Simulation summary

formula, symmetry, case, method, remark, result, measured
zincblende zinc(II) oxide, -, "neutral vacancy on the O sublattice (V_O), 32-atom supercell, Zn-rich conditions", SevenNet-l3i5 (machine-learned potential), -, formation energy E_f 1.13 eV, -
(1 0 0) R-niobia surface, -, 6.5 Å slab, PBEsol, -, calculated min. direct gap 2.904 eV, "bulk Nb2O5 (orthorhombic, Pbam): band gap = 3.5 eV"
Al₂NP, "P3m1, #156", "S on the N site (S_N), 1/9 substitution", PBE, -, calculated E_LUMO − E_HOMO 0.000 eV, -
zincblende hafnium monocarbide, "F4̄3m, #216", -, PBEsol, -, a-axis length 4.994 Å; crystal density 10.16 g/cm³; mean NN distance 2.163 Å; mean bond length at the Hf site for 4-fold coordination 2.163 Å, "HfC (rock salt, Fm-3m): density = 12.67 g/cm³ (theoretical density)"
alpha-molybdenum(III) chloride, "C2/m, #12", "freestanding sheet, 2L", HSE06@PBE, -, calculated energy band gap 1.65 eV, -
(1 1 0) cubic caesium iodide surface, -, 16.5 Å slab, rSCAN, -, ionization potential 5.23 eV, CsI (Pm-3m): ionisation energy = 6.4 eV (photoemission threshold)
ordered WSe₁.₇₅Te₀.₂₅, "Pm, #6", "Bi on the W site (Bi_W) (site 3 of 4), with 12.5% bismuth", r²SCAN+D3(BJ), -, calculated E_LUMO − E_HOMO 0.000 eV, -
SnMoS2Se2, Cm, "sheet, 1 layer", r2SCAN, "doubtful: the k-mesh, or the interpolation on it, may be too coarse", DOS near E_F (about ±0.2 eV) 0.278 states/eV per atom, -
(112̄0) CuPt-ordered Al₀.₅Ga₀.₅As surface, -, 6.0 Å slab, HSE06@PBE, -, calculated min. direct gap 1.025 eV, -
rutile vanadium(IV) oxide, "P4₂/mnm, #136", "F on the O site (F_O), with 12.5% fluorine", HSE06+D3(BJ)-ATM, -, net spin magnetization integrated over the cell 5 Bohr magnetons; largest single-site spin moment (m_max) 1.122 Bohr magnetons, -
ordered Hf₀.₅Zr₀.₅O₂, "I4̄m2, #119", -, HSE06@PBE, -, calculated min. direct gap 6.279 eV, -
Co₂CuAg, "Pmm2, #25", -, SCAN, -, DOS near E_F (about ±0.4 eV) 0.531 states/eV per atom; spin polarisation near the Fermi level -50.00 %; largest single-site spin moment (m_max) 1.879 Bohr magnetons, -
InGaTe2, R-3m, "neutral Te vacancy, 28-atom cell, from the pure elements", PW91, doubtful: it includes the strain energy of another functional's geometry, formation energy E_f 1.68 eV, -
ordered W₀.₅Mo₀.₅S₂, "Pmmn, #59", "freestanding sheet, 1-layer slab", r²SCAN+D3(BJ), -, cleavage energy 0.45 J m⁻², -
(0001) hexagonal gadolinium(III) chloride surface, -, 8.1 Å slab, PBE, -, largest single-site spin moment (m_max) 6.774 Bohr magnetons, -
Mg2SiO4, Fd-3m, "neutral Mg-on-Si antisite, 56-atom cell", PBEsol, -, net spin magnetization integrated over the cell 2 Bohr magnetons; largest single-site spin moment (m_max) 0.232 Bohr magnetons, -
InGaSbBi, "R3m, #160", -, PET-MAD-S 1.6 (machine-learned potential), -, polycrystalline shear modulus in the Voigt-Reuss-Hill approximation 21.70 GPa; E_VRH 54.97 GPa; elastic tensor component C11 70.40 GPa; elastic tensor component C12 24.70 GPa; elastic tensor component C13 21.06 GPa; elastic tensor component C33 78.96 GPa, -
HfVB2, Pmn21, "(110) surface, 8.2 Å film", PET-OMat-S (machine-learned potential), -, surface formation energy 2.97 J m⁻², -
Mo5As4, I4/m, -, LDA, -, DOS near E_F (about ±0.4 eV) 0.494 states/eV per atom, -
Ag₃AuAs₄O₁₂, "C2, #5", -, PBE+D4, doubtful: it includes the strain energy of another functional's geometry, excess enthalpy over a mechanical mixture of C2/c AgAsO₃ and C2/c AuAsO₃ 12.66 meV/atom, -
ordered MoS₁.₅Se₀.₅, "C2/m, #12", -, PBE+D3(BJ), -, volume 17.9 Å^3/atom, -
monoclinic caustic soda, -, "neutral H self-interstitial (Hᵢ), 24-atom supercell", PBE, doubtful, net spin magnetization integrated over the cell 0.375 Bohr magnetons; largest single-site spin moment (m_max) 0.035 Bohr magnetons, -
HfZrC2, R-3m, "(10-10) surface, 5.7 Å film", PBEsol, -, mean NN distance 2.132 Å; extent of the slab's atomic coordinates along the surface normal 4.361 Å; smallest interatomic separation 2.115 Å, -
(0 0 1) B1 hafnium mononitride surface, -, 11.4 Å slab, PBE, -, mean NN distance 2.223 Å; extent of the slab's atomic coordinates along the surface normal 9.219 Å; smallest interatomic separation 2.154 Å, -